Compound; Case; Method; Remark; Result
hydroxylated monoclinic ZrO2(-111) (4.5 bridging OH per nm²) with adsorbed Co(CO)3(NO); 0.75 intact molecules per nm²; r²SCAN+rVV10; -; "shortest O(adsorbate)-Zr(surface) bond length 2.65 angstrom; largest Δr(Co–C) upon adsorption -0.021 angstrom"
H2O/ZrN(100) adsorption system with a bare substrate; 0.73 intact molecules per nm²; RPBE; the program warned about an electronic state; shortest O(adsorbate)-Zr(surface) bond length 2.55 angstrom